First-principles data

We ran DFT-PBEsol on lanthanum on the barium site (10-fold site) in Ba3Cr2O8 (R-3m, #166) (site fraction 1/6) and found that its substitution energy is -0.63 eV. We ran DFT (r2SCAN) on selenium on the phosphorus site in B5N3PAs (Imm2, #44) (site fraction 1/5) (remark: doubtful) and found that its calculated widest gap near the Fermi level is 0.635 eV.